DFT results

With DFT (r2SCAN), we obtain for silicon substituting for phosphorus in zinc-blende GaP (charge state -1) a d_Si–Ga (4 nearest Ga) of 2.35 Å and a radial force constant kr between Si and each of its 4 nearest Ga neighbours of 8.5 eV/Å².
With DFT (r2SCAN), we obtain for silicon substituting for antimony in zinc-blende GaSb (charge state -1) a d_Si–Ga (4 nearest Ga) of 2.43 Å and a radial force constant kr between Si and each of its 4 nearest Ga neighbours of 6.3 eV/Å².